Computed values

According to LAK, intermetallic Sc2AlRu3 in P-3m1, No. 164 (remark: doubtful: it includes the strain energy of another functional's geometry) has an energy of mixing from ScRu and AlRu in the Pm-3m structure of 20.05 meV/atom.